Simulation summary

compound; symmetry; method; formation energy [eV/atom]
Sc3SbN2; P63/mmc; r2SCAN+rVV10; -1.73
Th5Ge4Se; Immm; r2SCAN+rVV10; -1.12